First-principles data

[r2SCAN shifted to the HSE06 gap] FrLiSO₃·2H₂O in Cm: n_∞ = 1.60, ion-clamped dielectric constant = 2.54, real refractive index (589 nm) = 1.61, optical birefringence (λ → ∞) = 0.027, birefringence Δn at 589 nm = 0.029, V_d = 54
[r2SCAN+rVV10 shifted to the HSE06 gap] Bi2SnS4 in C2/m: n_∞ = 3.93, ion-clamped dielectric constant = 15.4, real refractive index (589 nm) = 4.38, optical birefringence (λ → ∞) = 0.579, birefringence Δn at 589 nm = 1.078, lowest photon energy with direct absorption coefficient α_dir ≥ 1 μm⁻¹ = 1.24 eV
[r2SCAN shifted to the HSE06 gap] Cs₂Li₂RhO₄ (cesium lithium rhodium oxide) in Immm: n_∞ = 2.10, ion-clamped dielectric constant = 4.42, real refractive index (589 nm) = 2.26, optical birefringence (λ → ∞) = 0.295, birefringence Δn at 589 nm = 0.427, lowest photon energy with direct absorption coefficient α_dir ≥ 1 μm⁻¹ = 2.65 eV
[r2SCAN+rVV10 shifted to the HSE06 gap] Rb2BeTe2 in Ibam: n_∞ = 2.14, ion-clamped dielectric constant = 4.58, real refractive index (589 nm) = 2.26, optical birefringence (λ → ∞) = 0.098, birefringence Δn at 589 nm = 0.118, V_d = 13